Calculated properties

Crystal & Space group & System & Method & Theoretical band-gap energy [eV] \\
\hline
W2SnTe4Se2 & P1 & - & r²SCAN+rVV10 & 0.00 \\
Rh8Sn & I4/mmm & (001) surface, 5.8 Å film & HSE06 & 0.00 \\